DFT results

We ran HSE06 hybrid DFT on the H2O/2OH defect from one additional water molecule in amorphous In-Ga-Zn-O (cation composition 1:3:2) (remark: a learned potential made the glass; not checked against measurements, and a related check on crystals missed) and found that its standard deviation over sites beside voids of the energy as two hydroxyls less that as the whole molecule is 0.42 eV.
When one added water molecule (whole or as two hydroxyls) in amorphous InGaZnO4 of low density (5.24 g/cm³) is calculated with HSE06 hybrid DFT (remark: a learned potential made the glass; not checked against measurements, and a related check on crystals missed), the standard deviation over sites beside voids of the energy as two hydroxyls less that as the whole molecule is 0.19 eV.
When the H2O/2OH defect from one additional water molecule in amorphous In-Ga-Zn-O (cation composition 1:1:2) is calculated with DD-PBE0 (remark: a learned potential made the glass; not checked against measurements, and a related check on crystals missed), the standard deviation over sites beside voids of the energy as two hydroxyls less that as the whole molecule is 0.33 eV.
We ran DD-PBE0 on one added water molecule (whole or as two hydroxyls) in amorphous In-Zn oxide (In:Zn = 1:3) (remark: a learned potential made the glass; not checked against measurements, and a related check on crystals missed; the sites that gave a value needn't be typical) and found that its standard deviation over sites beside voids of the energy as two hydroxyls less that as the whole molecule is 0.24 eV.